* MnFeP2 in Pmc2_1: r²SCAN magnetic moment per atom 0.00 Bohr magnetons per atom
* Fe3Co4Al in P4/mmm: r²SCAN magnetic moment per atom 1.87 Bohr magnetons per atom
* Ca4N2HBr in R-3m: r²SCAN magnetic moment per atom 0.00 Bohr magnetons per atom
* NH4BAsO4F in Cc: r²SCAN+rVV10 magnetic moment per atom 0.00 Bohr magnetons per atom
* NaSr2IO6 in P2_1/c: r²SCAN+rVV10 magnetic moment per atom 0.00 Bohr magnetons per atom
* wolframite-type ZnWO4: HSEsol magnetic moment per atom 0.00 Bohr magnetons per atom
* Mg3In5 in Cmmm: r²SCAN magnetic moment per atom 0.00 Bohr magnetons per atom
* WPd7 in I4/mmm: GGA-PBEsol magnetic moment per atom 0.00 Bohr magnetons per atom
* Pd4GeSi in Pnma: r²SCAN magnetic moment per atom 0.00 Bohr magnetons per atom
* Na5YO4 in Immm: r²SCAN+rVV10 magnetic moment per atom 0.00 Bohr magnetons per atom
* W23Rh48Si in Pm: GGA-PBEsol magnetic moment per atom 0.00 Bohr magnetons per atom
* NaC3ON3 in Pbca: r²SCAN+rVV10 magnetic moment per atom 0.00 Bohr magnetons per atom
* SrCa11(O2)6F12 in P1: r²SCAN magnetic moment per atom 0.00 Bohr magnetons per atom
* SrSn3O4 in P-62c: r²SCAN magnetic moment per atom 0.00 Bohr magnetons per atom
* LuCuO3 in Pnma: r²SCAN+U magnetic moment per atom 0.00 Bohr magnetons per atom
* WMn2B4 in Immm: r²SCAN magnetic moment per atom 0.60 Bohr magnetons per atom